First-principles data

Formula & Symmetry & System & Method & Remark & Result \\
\hline
orthorhombic W$_2$Se$_3$Te & Pmn2$_1$ & free-standing 2D crystal, 1-layer slab & rev-vdW-DF2 & - & reciprocal of the direction-averaged inverse hole effective mass 0.477 m_e \\
Ga2AlNP2 & Imm2 & - & DFT (PBEsol) & - & reciprocal of the direction-averaged inverse hole effective mass 0.212 m_e; Voigt–Reuss–Hill shear modulus 59.94 GPa; VRH Young's modulus 151.6 GPa; VRH Poisson's ratio 0.265; Vickers hardness (empirical model) 9.051 GPa \\
monoclinic AlSe (aluminum monoselenide) & C2/m & free-standing 2D crystal, 4-layer stack & r2SCAN+D3(BJ) & - & reciprocal of the direction-averaged inverse hole effective mass 0.781 m_e \\
monoclinic AsPTe$_3$ & C2/m & free-standing 2D crystal, 1-layer slab & PBE+D3(BJ) & - & reciprocal of the direction-averaged inverse hole effective mass 0.247 m_e \\
rhombohedral Co$_4$Sb$_3$AsS$_4$ & R3 & - & DFT (PBEsol) & - & reciprocal of the direction-averaged inverse hole effective mass 0.492 m_e; mixing energy relative to CoSbS and CoAsS in the P213 structure 18.74 meV/atom \\
SnHfGeSiO8 & P2 & - & DFT (r2SCAN) & doubtful & reciprocal of the direction-averaged inverse hole effective mass 2.134 m_e \\
In2GaAl3P6 & P31m & - & DFT (PBEsol) & - & reciprocal of the direction-averaged inverse hole effective mass 0.301 m_e; Voigt–Reuss–Hill shear modulus 40.43 GPa; VRH Young's modulus 103.7 GPa; largest normal-mode wavenumber at the simulation cell's Brillouin-zone center 412.8 cm-1; mixing energy relative to InAlP$_2$ and GaAlP$_2$ in the P3m1 structure -4.872 meV/atom; VRH Poisson's ratio 0.282 \\
MgAl2S4 & R-3m & - & r2SCAN+D4 & - & reciprocal of the direction-averaged inverse hole effective mass 0.953 m_e \\
monoclinic Hf$_2$Zr$_2$S$_5$Se$_3$ & Cm & free-standing 2D crystal, 1-layer slab & PBE+D3(BJ) & - & reciprocal of the direction-averaged inverse hole effective mass 0.199 m_e \\
monoclinic Al$_2$InGa$_3$As$_4$N$_2$ & Cm & - & AM05 & - & reciprocal of the direction-averaged inverse hole effective mass 0.489 m_e \\
monoclinic W$_2$S$_3$Se & Pm & free-standing 2D crystal, 1-layer slab & rev-vdW-DF2 & - & reciprocal of the direction-averaged inverse hole effective mass 0.438 m_e \\
InGa3Se4 & Cm & - & PBE+D3(BJ) & - & reciprocal of the direction-averaged inverse hole effective mass 0.168 m_e \\
monoclinic SnSiGe$_2$S$_8$ & C2 & - & DFT (PBE) & - & reciprocal of the direction-averaged inverse hole effective mass 0.900 m_e; mixing energy relative to SiGe$_3$S$_8$ and Sn$_3$SiS$_8$ in the C2 structure 2.839 meV/atom \\
hexagonal MoSeTe & P6$_3$mc & - & DFT (LDA) & - & reciprocal of the direction-averaged inverse hole effective mass 1.164 m_e; Voigt–Reuss–Hill shear modulus 36.27 GPa; VRH Young's modulus 87.69 GPa; C$_{11}$ 163.4 GPa; C$_{12}$ 40.15 GPa \\
trigonal GeSnSi$_2$O$_8$ & P3 & - & DFT (PBE) & doubtful & reciprocal of the direction-averaged inverse hole effective mass 3.295 m_e \\
monoclinic Sn$_3$SiGe$_2$O$_{12}$ & P2 & - & DFT (PBE) & doubtful & reciprocal of the direction-averaged inverse hole effective mass 5.802 m_e \\
K2ReI4Cl2 & I4/mmm & - & DFT (PBE) & doubtful & reciprocal of the direction-averaged inverse hole effective mass 1.724 m_e; largest atomic spin magnetic moment 2.190 Bohr magnetons \\
rhombohedral Cd$_2$AlCr$_3$S$_8$ & R$\bar{3}$m & - & DFT (PBE) & doubtful & reciprocal of the direction-averaged inverse hole effective mass 2.095 m_e \\
ZnCdAl4O8 & F-43m & - & DFT (r2SCAN) & - & reciprocal of the direction-averaged inverse hole effective mass 0.940 m_e \\
monoclinic GeSiS$_2$O$_2$ & C2 & - & DFT (r2SCAN) & - & reciprocal of the direction-averaged inverse hole effective mass 1.232 m_e \\
monoclinic SnGeSe$_2$ & P2$_1$/m & free-standing 2D crystal, 3-layer stack & DFT (LDA) & - & reciprocal of the direction-averaged inverse hole effective mass 0.243 m_e \\
2H-molybdenum ditelluride & - & - & rev-vdW-DF2 & - & reciprocal of the direction-averaged inverse hole effective mass 1.512 m_e \\
monoclinic Sc$_4$InAl$_2$GaN$_8$ & P2/m & - & DFT (r2SCAN) & - & reciprocal of the direction-averaged inverse hole effective mass 0.325 m_e \\
trigonal SrPb$_2$MgNb$_2$O$_9$ & P$\bar{3}$m1 & - & DFT (PBE) & doubtful & reciprocal of the direction-averaged inverse hole effective mass 1.668 m_e \\